amorphous SiO2 with 4.1 OH per nm², C atom (bonded to 3 H and O; one of 4 alike) of intact adsorbed Ti(OMe)4, coverage 0.69 per nm² / r²SCAN+rVV10 (remark: one small patch, and a learned potential made the glass; the surface is metastable, as it has a lower form) / bond length C-H 1.09 Å / bond length C-O 1.44 Å / height above the adsorbate-free surface's top heavy atom 1.0 Å